Simulation summary

Crystal & Space group & Theory & Magnetization M [μB per atom] \\
\hline
orthorhombic Co$_{2}$Al$_{3}$V$_{5}$O$_{20}$ & Cmcm & r2SCANh & 0.00 \\